[GGA-PBEsol] gamma-Ge3N4, Ge-site Si (4-fold site), substitution level 1/12: substitution energy E_sub = -1.7 eV
[PET-MAD-S 1.6 (machine-learned potential)] CuPt-ordered GaAlAs2 (R3m, rhombohedral), As-site Sn (next to 1 Al and 3 Ga), substitution level 1/14: substitution energy E_sub = 2.0 eV